Calculated properties

1. silanol-terminated SiO₂(101) in the α-cristobalite structure, αOH = 4.9 OH/nm² (single silanols only), reaction O-WCl4* + H2O2 → O-WCl3(OOH)* + HCl (co-reactant's ligand exchange; following O-H* + WCl5 → O-WCl4* + HCl; the grafted W is bonded to one O and one OH of the surface), 1.63 nm² slab cell: transition-state theory on RPBE//r²SCAN+rVV10 (remark: r2SCAN+rVV10 missed its lab check on barriers; a lower path may exist; the saddle may be that of another motion) log10(rate/s⁻¹) per free site from the gas at 1 Torr, 300 °C 3.3, log10(rate/s⁻¹) per free site from the gas at 1 Torr, 400 °C 3.2, common logarithm of the rate constant in s⁻¹ for the adsorbed reactant to cross the barrier at 100 °C 5.6, common logarithm of the rate constant in s⁻¹ for the adsorbed reactant to cross the barrier at 200 °C 7.3, common logarithm of the rate constant in s⁻¹ for the adsorbed reactant to cross the barrier at 300 °C 8.5, common logarithm of the rate constant in s⁻¹ for the adsorbed reactant to cross the barrier at 400 °C 9.3